compound  space group  method  lowest optical phonon at the zone centre (negative if imaginary) [cm⁻¹]
Hg2Cd2STe3  P3m1  LDA  16.75